## gaseous La(NMe2)2(OH), name: bis(dimethylamido)(hydroxo)lanthanum
G0W0@ωB97X-D3(BJ)//ωB97X-D3(BJ) results
remark: not checked against measurements
binding energy of occupied level 19 (counted from the highest, with levels of like energy grouped): 24.9 eV
binding energy of occupied level 20 (counted from the highest, with levels of like energy grouped): 26.6 eV
binding energy of occupied level 21 (counted from the highest, with levels of like energy grouped): 26.9 eV
binding energy of occupied level 22 (counted from the highest, with levels of like energy grouped): 29.0 eV

## gaseous Ni(O2CH), name: (formato)nickel
G0W0@ωB97X-D3(BJ)//ωB97X-D3(BJ) results
remark: not checked against measurements
binding energy of occupied level 19 (counted from the highest, with levels of like energy grouped): 33.0 eV

## gaseous GeCl3(OCH2CF3), name: trichloro(2,2,2-trifluoroethoxy)germane
G0W0@ωB97X-D3(BJ)//ωB97X-D3(BJ) results
remark: not checked against measurements
binding energy of occupied level 19 (counted from the highest, with levels of like energy grouped): 20.5 eV
binding energy of occupied level 20 (counted from the highest, with levels of like energy grouped): 20.6 eV
binding energy of occupied level 21 (counted from the highest, with levels of like energy grouped): 22.8 eV
binding energy of occupied level 22 (counted from the highest, with levels of like energy grouped): 25.4 eV
binding energy of occupied level 23 (counted from the highest, with levels of like energy grouped): 25.6 eV
binding energy of occupied level 24 (counted from the highest, with levels of like energy grouped): 26.8 eV

## gaseous Si(OMe)2(OtBu), name: (tert-butoxo)dimethoxosilicon
G0W0@ωB97X-D3(BJ)//ωB97X-D3(BJ) results
remark: not checked against measurements
binding energy of occupied level 19 (counted from the highest, with levels of like energy grouped): 22.6 eV
binding energy of occupied level 20 (counted from the highest, with levels of like energy grouped): 25.1 eV
binding energy of occupied level 21 (counted from the highest, with levels of like energy grouped): 30.7 eV
binding energy of occupied level 22 (counted from the highest, with levels of like energy grouped): 31.4 eV

## gaseous TaCl4(OtBu), name: (tert-butoxo)tetrachlorotantalum
G0W0@ωB97X-D3(BJ)//ωB97X-D3(BJ) results
remark: not checked against measurements
binding energy of occupied level 19 (counted from the highest, with levels of like energy grouped): 19.8 eV
binding energy of occupied level 20 (counted from the highest, with levels of like energy grouped): 23.3 eV
binding energy of occupied level 21 (counted from the highest, with levels of like energy grouped): 24.3 eV
binding energy of occupied level 22 (counted from the highest, with levels of like energy grouped): 25.4 eV
binding energy of occupied level 23 (counted from the highest, with levels of like energy grouped): 25.6 eV
binding energy of occupied level 24 (counted from the highest, with levels of like energy grouped): 31.6 eV

## gaseous WCl5(SMe), name: pentachloro(methanethiolato)tungsten
G0W0@ωB97X-D3(BJ)//ωB97X-D3(BJ) results
remark: not checked against measurements
binding energy of occupied level 19 (counted from the highest, with levels of like energy grouped): 25.8 eV

## gaseous Si(OH)(OEt)3, name: triethoxy(hydroxy)silane
G0W0@ωB97X-D3(BJ)//ωB97X-D3(BJ) results
binding energy of occupied level 19 (counted from the highest, with levels of like energy grouped): 18.5 eV

## gaseous IrCl3Br, name: bromotrichloroiridium
G0W0@ωB97X-D3(BJ)//ωB97X-D3(BJ) results
remark: not checked against measurements; a ground state's spin is unsure
binding energy of occupied level 19 (counted from the highest, with levels of like energy grouped): 14.4 eV
binding energy of occupied level 20 (counted from the highest, with levels of like energy grouped): 14.7 eV
binding energy of occupied level 21 (counted from the highest, with levels of like energy grouped): 15.0 eV
binding energy of occupied level 22 (counted from the highest, with levels of like energy grouped): 15.5 eV
binding energy of occupied level 23 (counted from the highest, with levels of like energy grouped): 15.7 eV
binding energy of occupied level 24 (counted from the highest, with levels of like energy grouped): 16.0 eV

## gaseous MoCl3(NCMe), name: (acetonitrile)trichloromolybdenum
G0W0@ωB97X-D3(BJ)//ωB97X-D3(BJ) results
remark: not checked against measurements
binding energy of occupied level 19 (counted from the highest, with levels of like energy grouped): 30.6 eV

## gaseous RuF2Cl, name: chlorodifluororuthenium
G0W0@ωB97X-D3(BJ)//ωB97X-D3(BJ) results
remark: not checked against measurements
binding energy of occupied level 19 (counted from the highest, with levels of like energy grouped): 17.5 eV
binding energy of occupied level 20 (counted from the highest, with levels of like energy grouped): 24.9 eV
binding energy of occupied level 21 (counted from the highest, with levels of like energy grouped): 35.9 eV
binding energy of occupied level 22 (counted from the highest, with levels of like energy grouped): 36.5 eV

## gaseous Zr(NEtMe)4, name: tetrakis(ethylmethylamido)zirconium (TEMAZ)
G0W0@ωB97X-D3(BJ)//ωB97X-D3(BJ) results
remark: not checked against measurements
binding energy of occupied level 19 (counted from the highest, with levels of like energy grouped): 21.2 eV
binding energy of occupied level 20 (counted from the highest, with levels of like energy grouped): 23.6 eV
binding energy of occupied level 21 (counted from the highest, with levels of like energy grouped): 26.7 eV
binding energy of occupied level 22 (counted from the highest, with levels of like energy grouped): 35.5 eV

## gaseous Ir(EtCp)(CO)2, name: dicarbonyl(ethylcyclopentadienyl)iridium
G0W0@ωB97X-D3(BJ)//ωB97X-D3(BJ) results
remark: not checked against measurements
binding energy of occupied level 19 (counted from the highest, with levels of like energy grouped): 18.4 eV
binding energy of occupied level 20 (counted from the highest, with levels of like energy grouped): 18.6 eV
binding energy of occupied level 21 (counted from the highest, with levels of like energy grouped): 18.9 eV
binding energy of occupied level 22 (counted from the highest, with levels of like energy grouped): 20.8 eV
binding energy of occupied level 23 (counted from the highest, with levels of like energy grouped): 23.0 eV
binding energy of occupied level 24 (counted from the highest, with levels of like energy grouped): 25.0 eV